HfZnAl (Imma) was studied in PBEsol, where its magnetization M equals 0.00 μB per atom.
Within r2SCAN, tetragonal AlCaLaO4 (I4mm, #107) is found to have a magnetization M of 0.00 μB per atom.